{"compound": "interstitial H near the a-HfO2/a-In3GaZn2O8 interface", "system": "depth of 6.3 Å in amorphous In3GaZn2O8 from interface 1, 1 O neighbor(s) in charge state +1, 2 In neighbor(s) in charge state -1", "method": "HISS", "remark": "one site in one model; one charge is only metastable; the same calculation in HSE06 missed its lab check", "+1/0 trap level above the valence band edge of amorphous In3GaZn2O8 [eV]": 5.88}
{"compound": "an O vacancy with added 2 H near the interface of amorphous Al2O3 on amorphous In3GaZn2O8", "system": "2.6 Å into the amorphous In3GaZn2O8 from interface 1", "method": "r²SCAN", "remark": "one site in one model; a metastable level in HSE06; the glass itself may hold the carrier; the passivant doesn't stay bonded at the defect; the defect moves or rebonds away from this site; includes a wider rearrangement of the stack; an unsure charge correction; the same calculation in HSE06 missed its lab check", "+4/+3 trap level above the valence band edge of amorphous In3GaZn2O8 [eV]": 0.96}